Computed values

LuScSe₂ (lutetium scandium selenide) (P4/mmm)
functional: r²SCAN+rVV10
volume: 21.0 Å³ per atom

NaLuBi2O6 (R3)
functional: DFT-HSE06
volume: 14.7 Å³ per atom

Cs2PtF4Cl2 (I4/mmm), +1% uniaxial strain along [001]
functional: DFT-PBEsol
energy relative to the unstrained cell: 0.090 meV/atom
uniaxial stress, positive in tension: 0.127 GPa

Pt2PdSn (P4/mmm)
functional: HSE03
computed band gap: 0.00 eV

CsAuBr₆ (cesium gold bromide) (R-3)
functional: PET-MAD-S 1.6 (machine-learned potential)
lowest optical phonon at the zone centre (negative if imaginary): 40.59 cm⁻¹

τ-MnAl (P4/mmm), -0.8% biaxial strain in the (110) plane
functional: HSE03
remark: doubtful; without LO-TO splitting
highest zone-center phonon: 274 cm⁻¹

B5N2As2Sb (R3m)
functional: MACE-MPA-0 (machine-learned potential)
formation energy: 0.34 eV per atom

LiFeBr₄ (lithium iron bromide) (I-4)
functional: PBEsol+U
magnetic moment: 0.83 μB per atom

RbK₂Cu₃Cl₆ (rubidium potassium copper chloride) (C2/m)
functional: HISS
remark: doubtful: it includes the strain energy of another functional's geometry
energy of mixing from KCuCl2 and RbCuCl2 in the R-3m structure: 0.416 meV/atom

SnSH₂ (Cm), cell parameters taken from GeSH₂
functional: r²SCAN+rVV10
remark: doubtful: it relaxed to a cell whose proportions differ from the given one's by over 8%; without LO-TO splitting
highest zone-center phonon: 4359 cm⁻¹

Y2O2S (P63/mmc)
functional: DFT-PBEsol
formation energy: -3.31 eV per atom

ZrHfN₂ (zirconium hafnium nitride) (R-3m)
functional: SCAN+rVV10
density of states within about 0.2 eV of the Fermi level: 0.301 states/eV per atom
mean Fermi velocity: 8.555 10⁵ m/s